Calculated properties

α-cristobalite SiO2(101) with 4.9 Q3 silanols (single Si-OH) per nm², reaction O-Cu(acac)* + H2O → O-Cu(OH)* + Hacac (co-reactant's ligand exchange; following O-H* + Cu(acac)2 → O-Cu(acac)* + Hacac; the grafted Cu is bonded to one O of the surface), A = 1.63 nm² per surface cell; HSE06-D3(BJ)//r²SCAN+rVV10 (remark: r2SCAN+rVV10 missed its lab check on barriers; a higher saddle may lie on the way; the saddle may be that of another motion); activation barrier from the adsorbed state: 1.21 eV; relative energy of the transition state (zero = separated reactants): 0.31 eV; reverse activation energy from the adsorbed products: 0.08 eV; energetic span of the reaction path, desorption included (largest rise from any state to a later one): 1.89 eV